ZrSnCl6 (R-3, no. 148), neutral Zr vacancy (VZr), 32-atom cell by hybrid DFT (HSE06) (remark: doubtful) => net spin magnetization integrated over the cell 2 μ_B
PbTiSr2O6 (P21/c, no. 14), N on the O site (NO) (site 2 of 3), 1 in 24 by Hartree-Fock => net spin magnetization integrated over the cell 1 μ_B, largest local magnetic moment (spin contribution) 0.837 μ_B
Rb2ZnAsH (P21/m), neutral Rb vacancy (17-fold site), 30-atom cell by r2SCAN+D4 => net spin magnetization integrated over the cell 1 μ_B, largest local magnetic moment (spin contribution) 0.114 μ_B
LuLaCs2S4 (P-3m1, no. 164), Sr on the La site (SrLa), 1 in 4 by DD-r2SCANH (remark: doubtful) => net spin magnetization integrated over the cell 0.500 μ_B, largest local magnetic moment (spin contribution) 0.033 μ_B
ε-InSe (P-6m2), Sc substituting for Se (site 2 of 2), 1 in 16 by GAM (remark: doubtful: the moment doesn't fit the electron count, so bands are partly filled on this k-mesh) => net spin magnetization integrated over the cell 0.555 μ_B, largest local magnetic moment (spin contribution) 0.283 μ_B
CsCl2 (I4/mmm), Sr substituting for Cs, 1 in 10 by DFT (r2SCAN) => net spin magnetization integrated over the cell 1 μ_B, largest local magnetic moment (spin contribution) 0.446 μ_B
HfSc2MgO6 (R3, no. 146), In on the Hf site (InHf), 1 in 4 by DFT (r2SCAN) => net spin magnetization integrated over the cell 1 μ_B, largest local magnetic moment (spin contribution) 0.132 μ_B
MgB2C2 (Pnnm, no. 58), neutral C-on-B antisite defect (CB), 60-atom cell by DFT (r2SCAN) (remark: doubtful: the moment doesn't fit the electron count, so bands are partly filled on this k-mesh) => net spin magnetization integrated over the cell 0.697 μ_B, largest local magnetic moment (spin contribution) 0.130 μ_B
triclinic W2La2O9, Bi on the W site (BiW) (5-fold site), 1 in 4 by DFT (PBEsol) => net spin magnetization integrated over the cell 1 μ_B, largest local magnetic moment (spin contribution) 0.362 μ_B
ordered HfS1.5Se0.5 (P3m1, no. 156), As on the S site (AsS) (site 1 of 3), 1 in 12 by rev-vdW-DF2 (remark: doubtful) => net spin magnetization integrated over the cell 0.292 μ_B, largest local magnetic moment (spin contribution) 0.070 μ_B
CuAuF5 (C2/c), Cr substituting for Cu, 1 in 4 by rVV10 => net spin magnetization integrated over the cell 5 μ_B
GaAl5As4Sb2 (P3m1), neutral As vacancy (site 3 of 4), 48-atom cell by DFT (LDA) (remark: doubtful: the moment doesn't fit the electron count, so bands are partly filled on this k-mesh) => net spin magnetization integrated over the cell 0.572 μ_B, largest local magnetic moment (spin contribution) 0.027 μ_B
PdKCsH4 (I-4m2, no. 119), Ba on the Cs site (BaCs), 1 in 4 by MS1 (remark: doubtful) => net spin magnetization integrated over the cell 0.108 μ_B, largest local magnetic moment (spin contribution) 0.003 μ_B
Ba3SiO5 (I4/mcm), Ge substituting for O (next to 6 Ba), 1 in 20 by hybrid DFT (HSE06) => net spin magnetization integrated over the cell 2 μ_B, largest local magnetic moment (spin contribution) 1.004 μ_B
CuCs5O2Te (P4/mmm, no. 123), Zn on the Cu site (ZnCu), 1 in 4 by r2SCAN+D3(BJ)-ATM (remark: doubtful: the moment doesn't fit the electron count, so bands are partly filled on this k-mesh) => net spin magnetization integrated over the cell 0.750 μ_B, largest local magnetic moment (spin contribution) 0.009 μ_B
Zn2CaO3 (P3m1, no. 156), Fe on the Zn site (FeZn) (site 2 of 2), 1 in 8 by DFT (PBEsol) (remark: doubtful: the moment doesn't fit the electron count, so bands are partly filled on this k-mesh) => net spin magnetization integrated over the cell 4.375 μ_B, largest local magnetic moment (spin contribution) 3.600 μ_B